## AgCrIO6 (P-31c)
r2SCAN results
Ag 4d PDOS at E_F (states/eV/Ag atom): 0.51
Cr 3d PDOS at E_F (states/eV/Cr atom): 0.80
I 5p PDOS at E_F (states/eV/I atom): 0.026
O 2p PDOS at E_F (states/eV/O atom): 0.13

## KMn5Cl12 (P21/m)
r2SCAN+U+rVV10 results
Mn 3d PDOS at E_F (states/eV/Mn atom): 0.11
Cl 3p PDOS at E_F (states/eV/Cl atom): 0.10

## VNiZn2 (P4/mmm)
r2SCAN results
V 3d PDOS at E_F (states/eV/V atom): 0.42
Ni 3d PDOS at E_F (states/eV/Ni atom): 0.31
Zn 3d PDOS at E_F (states/eV/Zn atom): 0.006

## Ni₁₄IrGa (Amm2, no. 38)
r2SCAN results
Ni 3d PDOS at E_F (states/eV/Ni atom): 1.13
Ir 5d PDOS at E_F (states/eV/Ir atom): 0.75
Ga 4s PDOS at E_F (states/eV/Ga atom): 0.12
Ga 4p PDOS at E_F (states/eV/Ga atom): 0.17

## Sc₃HfNi₈ (R3m, no. 160)
r2SCAN results
Sc 3d PDOS at E_F (states/eV/Sc atom): 0.63
Hf 5d PDOS at E_F (states/eV/Hf atom): 0.74
Ni 3d PDOS at E_F (states/eV/Ni atom): 0.56

## ScNiRu₂B (P4/mmm, no. 123)
r2SCAN results
Sc 3d PDOS at E_F (states/eV/Sc atom): 0.073
Ni 3d PDOS at E_F (states/eV/Ni atom): 0.62
Ru 4d PDOS at E_F (states/eV/Ru atom): 1.00
B 2p PDOS at E_F (states/eV/B atom): 0.034

## Nb₄W₃Mn (P4/mmm, no. 123)
r2SCAN results
Nb 4d PDOS at E_F (states/eV/Nb atom): 0.48
W 5d PDOS at E_F (states/eV/W atom): 0.53
Mn 3d PDOS at E_F (states/eV/Mn atom): 0.81

## Ag₇TeSe₃ (Cm, no. 8)
r2SCAN results
Ag 4d PDOS at E_F (states/eV/Ag atom): 0.21
Te 5s PDOS at E_F (states/eV/Te atom): 0.005
Te 5p PDOS at E_F (states/eV/Te atom): 1.23
Se 4p PDOS at E_F (states/eV/Se atom): 0.92

## Pd₂SbTe (P-6m2, no. 187)
r2SCAN results
Pd 4d PDOS at E_F (states/eV/Pd atom): 0.33
Sb 5s PDOS at E_F (states/eV/Sb atom): 0.13
Sb 5p PDOS at E_F (states/eV/Sb atom): 0.45
Te 5s PDOS at E_F (states/eV/Te atom): 0.046
Te 5p PDOS at E_F (states/eV/Te atom): 0.55

## Sc₂Mn₃RhSi₄ (P-4m2, no. 115)
r2SCAN results
Sc 3d PDOS at E_F (states/eV/Sc atom): 0.43
Mn 3d PDOS at E_F (states/eV/Mn atom): 0.51
Rh 4d PDOS at E_F (states/eV/Rh atom): 0.35
Si 3p PDOS at E_F (states/eV/Si atom): 0.11

## La₆FeIn₂ (P-62m, no. 189)
r2SCAN results
La 5d PDOS at E_F (states/eV/La atom): 0.59
La 4f PDOS at E_F (states/eV/La atom): 0.068
Fe 3d PDOS at E_F (states/eV/Fe atom): 0.32
In 5s PDOS at E_F (states/eV/In atom): 0.011
In 5p PDOS at E_F (states/eV/In atom): 0.33

## NiSnSe (Pca21)
r2SCAN results
Ni 3d PDOS at E_F (states/eV/Ni atom): 0.16
Sn 5s PDOS at E_F (states/eV/Sn atom): 0.021
Sn 5p PDOS at E_F (states/eV/Sn atom): 0.058
Se 4p PDOS at E_F (states/eV/Se atom): 0.11

## Sc₄GaAlN₂ (P-6m2, no. 187)
r2SCAN results
Sc 3d PDOS at E_F (states/eV/Sc atom): 0.82
Ga 4s PDOS at E_F (states/eV/Ga atom): 0.032
Ga 4p PDOS at E_F (states/eV/Ga atom): 0.33
Al 3p PDOS at E_F (states/eV/Al atom): 0.32
N 2p PDOS at E_F (states/eV/N atom): 0.025

## BaIr4As12 (Im-3)
r2SCAN results
Ba 5d PDOS at E_F (states/eV/Ba atom): 0.48
Ir 5d PDOS at E_F (states/eV/Ir atom): 0.67
As 4s PDOS at E_F (states/eV/As atom): 0.14
As 4p PDOS at E_F (states/eV/As atom): 0.33

## Mn₂TiAl (P4/mmm, no. 123)
r2SCAN results
Mn 3d PDOS at E_F (states/eV/Mn atom): 0.38
Ti 3d PDOS at E_F (states/eV/Ti atom): 0.49
Al 3p PDOS at E_F (states/eV/Al atom): 0.20

## LaScZn₂Al₂ (P-3m1, no. 164)
r2SCAN results
La 5d PDOS at E_F (states/eV/La atom): 1.19
La 4f PDOS at E_F (states/eV/La atom): 0.056
Sc 3d PDOS at E_F (states/eV/Sc atom): 0.86
Zn 3d PDOS at E_F (states/eV/Zn atom): 0.019
Al 3p PDOS at E_F (states/eV/Al atom): 0.33